First-principles data

At the DFT (r2SCAN) level, MnGaN<sub>2</sub> in I-42d, no. 122 (remark: the magnetic order is undecided) shows a magnetization M of 0.00 Bohr magnetons per atom.